Calculated properties

gaseous SiF3(hmds), name: (bis(trimethylsilyl)amino)trifluorosilane | ωB97M-V//ωB97X-D3(BJ) (remark: the ion is at best metastable) | weight of Si-centered 3p orbitals in the relaxed anion's excess-electron orbital 41 % | weight of Si-centered 3s orbitals in the relaxed anion's excess-electron orbital 28 % | weight of F-centered 2p orbitals in the relaxed anion's excess-electron orbital 19 % | contribution from outside the free atoms' occupied shells to the extra electron's orbital in the optimised anion 6 % | rms radius of the added electron's orbital at the anion equilibrium geometry 1.8 Å